## WCo2Al (space group P4/mmm), (110) surface, 3.8 Å film
EAM (force field) results
γ_surf: 1.95 J m-2

## Sn3GeO8 (space group Immm), (001) surface, 10.0 Å film
DFT-LDA results
remark: doubtful: it includes the strain energy of another functional's geometry
γ_surf: 1.43 J m-2